DFT results

| Compound | Space group | Theory | Modulus of rigidity [GPa] | Modulus of elasticity [GPa] | Poisson ratio | Density ρ [g/cm³] | K [GPa] | Universal anisotropy |
|---|---|---|---|---|---|---|---|---|
| IrVZr | Imma | r2SCAN | 82.9 | 221 | 0.33 | 11.3 | 217 | 0.69 |
| TbMoO4F | P21/c | r2SCAN | 40.0 | 105 | 0.31 | 5.69 | 91.7 | 0.16 |
| Nb2Mg3O8 | Cmce | r2SCAN | 60.5 | 154 | 0.27 | 4.12 | 110 | 0.24 |
| D022-Ga3Ti | I4/mmm | r2SCAN | 84.1 | 202 | 0.20 | 6.91 | 113 | 0.26 |